Simulation summary

r2SCAN predicts that the (V_{Si} + F_{O}) complex in Si2N2O in Cmc21, #36 (lowest formation energy configuration for each q) (remark: the supercell may bias an open shell's anisotropy; not checked against measurements) has a lowest principal elastic dipole moment at charge -2 and EF = Ev (positive sign: defect expands the lattice) of 2.7 eV, a median eigenvalue of Pij for q = -2 and EF = Ev (positive = lattice expansion) of 8.4 eV and a most positive principal value of the elastic dipole tensor for charge state -2, Fermi level pinned at the VBM (positive for an expansive defect) of 11.7 eV.
transition-state theory on rev-vdW-DF2//r2SCAN+rVV10 gives the reaction Ru(tmm)(CO)3 → Ru(tmm)(CO)2* + CO (Ru(tmm)(CO)3 = tricarbonyl(trimethylenemethane)ruthenium) at a full inhibitor layer of HCOOH (bound by HCOOH + NH2* → CHO2* + NH3; 4.3 per nm²) on amorphous Si3N4 with 4.3×10¹⁴ cm⁻² NH2 and 4.3×10¹⁴ cm⁻² NH (1.16 nm² supercell, gas pressure 10 Pa) (remark: not checked against measurements; an unconfirmed saddle; its edge-sharing tetrahedra may be unusually reactive; one patch of a glass that a learned potential made; the slab has a lower form; with estimated vibrations) a log10 of the site-normalised net rate (s⁻¹) at 150 °C, parallel reactions not considered of -15.3, a log10 of the site-normalised net rate (s⁻¹) at 250 °C, parallel reactions not considered of -12.4 and a log10 of the site-normalised net rate (s⁻¹) at 350 °C, parallel reactions not considered of -10.4.
LAK on r2SCAN geometries predicts that a Zn atom (neighbours O at 1.94, 1.94 and 2.00 Å; nearest metal Ga at 2.96 Å; 1.93 Å from the defect) at an O vacancy (charge +1; the missing O was bonded to 1 Ga and 2 Zn; nearest metals Ga at 1.8 Å, Zn at 1.9 Å, Zn at 2.6 Å, Zn at 2.8 Å and Zn at 2.9 Å) in a-GaZnO (Ga:Zn = 1:5) (remark: not checked against measurements; a learned potential made the glass; the isotropic part lacks core polarization; this form is never the stable one in HSE06) has an isotropic HFCC of ⁶⁷Zn of 63.9 MHz, a smallest-magnitude ⁶⁷Zn A-tensor principal component of 55.1 MHz, a principal value of A(⁶⁷Zn) with the second-largest magnitude of 58.4 MHz and a largest-magnitude principal value of the ⁶⁷Zn hyperfine tensor of 78.3 MHz.
transition-state theory on ωB97M-V//r2SCAN+rVV10 predicts that the reaction BCl3 → BCl2* + Cl* (opening one of the surface's Si-Si bonds) on Si(100)-(2×1), with one H on each dimer atom (1.18 nm² cell, gas at 10 Pa) (remark: r2SCAN+rVV10 missed its lab check on sticking probabilities; with estimated vibrations) has a log10 of the site-normalised net rate (s⁻¹) at 150 °C, parallel reactions not considered of -20.9, a log10 of the site-normalised net rate (s⁻¹) at 250 °C, parallel reactions not considered of -16.9, a log10 of the site-normalised net rate (s⁻¹) at 350 °C, parallel reactions not considered of -14.1 and a log10 of the site-normalised net rate (s⁻¹) at 450 °C, parallel reactions not considered of -12.1.
PBEsol on HSE06 geometries gives the (F_{O} + C_{O}) complex in monoclinic HfO2 (charge +2, spin 1/2, on the O site with 3 Hf at a mean 2.08 Å and the O site with 3 Hf at a mean 2.08 Å, about C1 symmetry, nucleus: F with 3 Hf at 2.15 to 2.25 Å, part of the defect, 2.74 Å from the atom with the most spin) (remark: in a test radical the isotropic part was over 25% off the all-electron value) an isotropic part of the fluorine-19 hyperfine coupling of 64.7 MHz and an anisotropic ¹⁹F hyperfine constant b (A∥ = a + 2b) of 17.5 MHz.
PBEsol ΔSCF on r2SCAN geometries predicts that the (Si_{Al} + C_{N}) complex in AlN (charge 0, atom: C with 1 Si at 1.78 Å and 3 Al at 1.93 to 1.95 Å, part of the defect) (remark: such values missed their lab check) has a C 1s core-level binding energy shift relative to substitutional C on the N site in charge state -1 of 1.20 eV.
RPBE on r2SCAN+rVV10 geometries gives one Pt atom on suspended single-layer 1T-HfSe2 with a closest-spaced pair of V_Se, one per face (remark: the same calculation in r2SCAN+rVV10 missed its lab check; may not be converged; the empty opening is metastable) an ETS − E_free atom for penetration through the sheet of -5.38 eV and a transition-state energy of through-layer migration, adatom on the pristine layer as reference of -1.69 eV.
ωB97M-V//ωB97X-D3(BJ) predicts that the reaction TiO(OH)2(g) → TiO(OH)(g) + OH(g) (remark: not checked against measurements; unsure, as CCSD(T) disagrees) has a 0 K bond dissociation energy of 5.15 eV.
r2SCAN + SOC predicts that Sn13Ni4Ca7 in P4/m, #83 (after r2SCAN structural relaxation) has a G/A (ballistic) across (001) of 0.354 ×10¹⁵ S/m², a G/A (ballistic) across (100) of 0.173 ×10¹⁵ S/m², a G/A (ballistic) across (110) of 0.171 ×10¹⁵ S/m², a G/A (ballistic) across (101) of 0.339 ×10¹⁵ S/m² and a G/A (ballistic) across (111) of 0.326 ×10¹⁵ S/m².
optB88-vdW//rev-vdW-DF2 predicts that BH2Br(ads) → BH2(ads) + Br(ads) on the W(110) surface (remark: not checked against measurements) has a ΔEr (each adsorbed species calculated separately) of -0.91 eV.
r2SCAN predicts that an O atom (bonded to 1 In, 1 Ga and 1 Zn; 2.92 Å from the defect) at an O vacancy holding one H (charge +1; as H on metal; the missing O was bonded to 1 In and 3 Zn; nearest metals Zn at 2.0 Å, In at 2.1 Å, Zn at 2.4 Å, Zn at 2.5 Å and Zn at 3.4 Å) in amorphous indium gallium zinc oxide with an atomic ratio of In:Ga:Zn = 3:1:2 (remark: such values missed their lab check; a learned potential made the glass) has a C_Q (e²qQ/h) of ¹⁷O of 5.59 MHz and a quadrupolar asymmetry of 0.61.
transition-state theory on r2SCAN+rVV10 predicts that the reaction MoO2(acac)2 → MoO(acac)2* + O* (MoO2(acac)2 = bis(acetylacetonato)dioxomolybdenum) at a full inhibitor layer of bis(dimethylamino)dimethylsilane (bound by SiMe2(NMe2)2 → SiC6H17N2* + ½ H2; 2.0 per nm²) on clean Mo(110) (1.54 nm² supercell, gas pressure 10 Pa) (remark: not checked against measurements; from a constrained structure, not a true saddle; the adsorbed precursor is ionized, so this holds only at about one per cell; the inhibitors move aside, over an unknown barrier; the product can fall back, so it assumes a further step that takes 1 s; the rate leaves out the wait in a deeper state, so may be far too fast; the top may be a constrained point on the way into the layer; with estimated vibrations) has a log10 of the site-normalised net rate (s⁻¹) at 150 °C, parallel reactions not considered of -3.1, a log10 of the site-normalised net rate (s⁻¹) at 250 °C, parallel reactions not considered of -3.1 and a log10 of the site-normalised net rate (s⁻¹) at 350 °C, parallel reactions not considered of -5.0.
HISS + one-dimensional multiphonon theory with HSE06 coupling predicts that Ge_{N} in GaN (spin magnetic moments of 1 and 0 μB in charge states 0 and -1, respectively) (remark: from an extrapolated curve; other routes probably dominate; such values missed their lab check badly, and real capture can be far faster) has a hole capture cross section by direct multiphonon emission at 300 K for the defect in charge state -1 of 2.4e-22 cm².
PBEsol gives interstitial F at the tetragonal WSi2(110)/Si-terminated 3C-SiC(111) coincidence interface (0.71 nm² of interface per solute atom, surface cell ratio 4:9, relative rotation 0.2°, residual SiC strain -1.7% / -2.5%) (remark: the same calculation in r2SCAN missed its lab check; an idealized interface, with no sites tried inside the SiC; includes a transfer of charge that parted faces wouldn't have) a change in ideal work of separation per segregant atom, Rice-Wang thermodynamic model, segregant on the SiC fracture surface (negative if embrittling) of -3.79 eV.
B2GP-PLYP-D3(BJ)//ωB97X-D3(BJ) gives the gas-phase electron-impact dissociative ionization e + SnH(OH)2 → Sn(OH)2⁺ + H + 2e (remark: not checked against measurements) an Eth (thermochemical, 0 K) of 10.27 eV.
PBE0-D3(BJ)//ωB97X-D3(BJ) gives the pre-reaction complex of the gas-phase oxidative addition Co(CO)3 + CH3CH2I → Co(C2H5)I(CO)3 (spin-1/2 state) (remark: not checked against measurements) an enthalpy change from the free reactants at 298 K of -60.5 kJ/mol.
ωB97M-V//r2SCAN+rVV10 gives Sn(iPr)(NMe2)3 adsorbed on α-cristobalite SiO2(101) with 4.9 single silanols per nm² (coverage 0.61 per nm², reacted: SnC9H27N3 (with H2 from the surface, on O)) (remark: the same calculation in r2SCAN+rVV10 missed its lab check; other products may be lower) a reactive adsorption energy relative to the gas-phase molecule (negative = exothermic) of -1.94 eV.
r2SCAN gives Nb_{Al} in AlAs a closest niobium–arsenic distance, charge state +2 of 2.50 Å, an off-center displacement of Nb (charge state +2) of 0.09 Å, a closest niobium–arsenic distance, charge state +1 of 2.53 Å, an off-center displacement of Nb (charge state +1) of 0.08 Å, a closest niobium–arsenic distance, charge state 0 of 2.55 Å and an off-center displacement of Nb (charge state 0) of 0.06 Å.
r2SCAN gives oxygen-vacancy–nitrogen complex near the interface of an amorphous HfO2 film on amorphous InGaZn4O7 (0.2 Å into the a-HfO2 from interface 1) (remark: one site in one model; the glass itself may hold the carrier; includes a wider rearrangement of the stack; the same calculation in HSE06 missed its lab check) a (+3/+2) charge transition level above the a-InGaZn4O7 VBM of 0.55 eV, a (+2/-1) charge transition level above the a-InGaZn4O7 VBM of 1.01 eV and a (+1/-1) charge transition level above the a-InGaZn4O7 VBM of 1.05 eV.
harmonic transition-state theory on rev-vdW-DF2 gives the reaction Cu(acac)* + H* → Cu* + Hacac* on Al-terminated θ-CuAl2(001) (Hacac: acetylacetone (enol), acac: acetylacetonate) (remark: this method missed its lab check on barriers; the surface itself rearranges) a 200 °C forward rate constant per site at unit coverages, log10(k/s⁻¹) of -0.1, a 300 °C forward rate constant per site at unit coverages, log10(k/s⁻¹) of 2.3, a 400 °C forward rate constant per site at unit coverages, log10(k/s⁻¹) of 3.9 and a log10 of the reverse rate constant in s⁻¹ at 300 °C, per site at unit coverages of 8.7.
LC-ωPBE-D3(BJ)/SMD//B3LYP-D4 gives the reaction CH3C(O)OOH + Ge(OH)(GeH3)(SiH3)2 → CH3COOH + Ge(OH)(SiH3)2(OGeH3) in aqueous solution (1 M undissociated species in pure water, implicit solvent only) (remark: checked against only a few measurements) a Gibbs free energy of reaction at 25 °C of -361.9 kJ/mol.
B3LYP-D4/C-PCM with 12 explicit outer waters gives the C2H3N3 molecule in water (singlet, protonated at ring N; ligand, in any protonation state: 1,2,4-triazole) a mean H-bond count with outer waters (solute as donor) of 1 and an average number of H-bonds accepted from outer-shell waters of 2.7.
ωB97X-D3(BJ) gives the transition state of the gas-phase addition MoO2F2 + SiH4 → Mo(SiH3O)(OH)F2 (singlet path) an imaginary-mode wavenumber (magnitude) of 1322 1/cm, a Mo–Si bond length (additional bond between the reactants) of 3.35 Å, a Mo–Si Mayer BO (additional inter-reactant bond) of 0.25, a Mo–H bond length (additional bond between the reactants) of 2.39 Å, a Mo–H Mayer BO (additional inter-reactant bond) of 0.14 and a net Hirshfeld charge on the first reactant moiety of -0.04 e.
r2SCAN + SOC gives CuSe in Cmcm (r2SCAN structure, axes a < b < c) a G/A (ballistic) across (111) of 0.376 ×10¹⁵ S/m².
scalar-relativistic Hartree-Fock gives a pair of neutral Mo and Ta atoms in vacuum (lowest electronic state found, relative to the separated-atom limit) (remark: not checked against measurements) an interaction energy ΔE_int at 0.8 Å of 610.1 eV, an interaction energy ΔE_int at 0.9 Å of 362.4 eV and an interaction energy ΔE_int at 1 Å of 217.4 eV.
r2SCAN predicts that an O atom (bonded to 3 Ga; 2.84 Å from the defect) at interstitial H (charge -1; as a hydroxyl; nearest metals Ga at 2.2 Å, Ga at 2.7 Å, Ga at 3.0 Å, Ga at 3.2 Å and Ga at 3.3 Å) in amorphous form of Ga2O3 (remark: such values missed their lab check; a learned potential made the glass; metals trap two of the electrons, and in HSE06 such forms are almost never as stable as charge +1; includes a lasting rearrangement of the glass) has a C_Q (e²qQ/h) of ¹⁷O of 5.98 MHz and a quadrupolar asymmetry of 0.27.
r2SCAN+rVV10 predicts that a Ti atom (bonded to 4 O, and to Ni of the surface) of intact adsorbed Ti(OMe)4 on bare NiAl(110) (coverage 1.08 per nm²) has a shortest Ti–O bond of 1.81 Å, a d_max(Ti–O) of 2.06 Å, a d(Ti–Ni_surf) of 2.29 Å and a height above the topmost non-hydrogen atom of the adsorbate-free surface of 2.0 Å.
harmonic transition-state theory on rev-vdW-DF2 predicts that the reaction Ta((CH3)3CN)(N(CH3)2)2N* → Ta((CH3)3CN)(N(CH3)2)2* + N* on N-terminated ε-TaN(10-11) (remark: this method missed its lab check on barriers; no saddle was found on the path) has a log10 of the forward rate coefficient in s⁻¹ at 200 °C of 5.2, a log10 of the forward rate coefficient in s⁻¹ at 300 °C of 6.4, a log10 of the forward rate coefficient in s⁻¹ at 400 °C of 7.3 and a log10 of the reverse rate constant in s⁻¹ at 300 °C, per site at unit coverages of 5.3.
PBEsol gives Mg-substituted Pbca HfO2 (antipolar orthorhombic), Mg/(all cations) = 3.12%, compensating O vacancy site fraction = 1.56% (Hf31MgO63 SQS supercell, one configuration, matched to the polar phase's (001) plane at -3% biaxial strain, own lowest-energy orientation) (remark: not checked against measurements) a relative energy with respect to the ferroelectric Pca2_1 film of -85.1 meV per formula unit.
PBEsol predicts that potassium interstitial migration in ZnO (path: the lowest for long-range travel within one plane, charge +1) (remark: a rival form or path lies close; not checked against measurements) has a lowest eigenvalue of the saddle-point elastic dipole tensor relative to the orientation-averaged ground state (positive for lattice expansion) of 1.7 eV, a second-largest eigenvalue of the migration dipole tensor P_sad − ⟨Pgs⟩, ground state averaged over its orientations, positive sign for dilation of 6.1 eV and a largest principal value of the saddle-point elastic dipole tensor relative to the orientationally averaged ground-state dipole tensor (positive for lattice expansion) of 6.6 eV.
transition-state theory on HSE06-D3(BJ)//r2SCAN+rVV10 predicts that the reaction AlMe3 → AlMe2* + Me* (AlMe3 = trimethylaluminium) at a full inhibitor layer of (dimethylamino)trimethylsilane (bound by SiMe3(NMe2) + H* → SiC3H9* + C2H7N; 2.7 per nm²), less one molecule per cell, on amorphous Al2O3 surface with an OH density of 7.2 nm⁻² (1.11 nm² supercell, gas pressure 10 Pa) (remark: not checked against measurements; from a constrained structure, not a true saddle; one patch of a glass that a learned potential made; the product can fall back, so it assumes a further step that takes 1 s; the slab has a lower form; with estimated vibrations) has a log10 of the site-normalised net rate (s⁻¹) at 150 °C, parallel reactions not considered of -24.1, a log10 of the site-normalised net rate (s⁻¹) at 250 °C, parallel reactions not considered of -19.6 and a log10 of the site-normalised net rate (s⁻¹) at 350 °C, parallel reactions not considered of -16.9.
LDA on r2SCAN+rVV10 geometries gives a short-circuited W(110)/Hf0.5Zr0.5O2(001)/W(110) capacitor with a polar Pca2_1 film (8 cation planes thick, ordered alloy, bcc W strained to fit the film, abrupt single-domain model, polarization counted from cubic fluorite, with 1/2 O added and 1/2 H added for each outermost cation at its top interface, polarized toward the top interface) (remark: not checked against measurements) a through-thickness electric field in the film (positive along P, negative against it) of 0.5 MV/cm.